Computed values

With PBE+U, we obtain for orthorhombic Ni2Pr3BaO8 in #38 a formation energy from the elements of -2.78 eV/atom.
With HSE06@PBE, we obtain for ZrSn4S8Se2 in P3m1 (+1% biaxial strain in the (0001) plane) a calculated electronic band gap of 1.50 eV.
Calculations on TiCoCuAl in P4mm with DFT-PBEsol yield a Debye temperature derived from elastic moduli of 471.6 K.
Calculations on hexagonal SnAu4Ag in #187 with BLYP yield a DOS near E_F (about ±0.2 eV) of 0.249 states/eV per atom.
Calculations on orthorhombic NbVTaCN2 in #38 (-3% biaxial strain in the (010) plane) with DFT-r2SCAN yield a V/N of 10.5 Å³ per atom.
With DFT-PBE, we obtain for orthorhombic ZnCdMgO3 in #44 (-1.5% uniaxial strain along [100]) (remark: without LO-TO splitting) a highest Γ-point phonon frequency of 539 cm⁻¹.
With DFT-PBEsol, we obtain for vacancy-ordered double perovskite HfCs2I6 a bulk modulus K of 11 GPa.
Calculations on orthorhombic TiPbCSn in #25 (on the lattice of TiMoCSn) with DFT-PBEsol yield an average nearest-neighbor distance of 2.254 Å and a mean Pb-site bond distance (CN = 2) of 2.175 Å.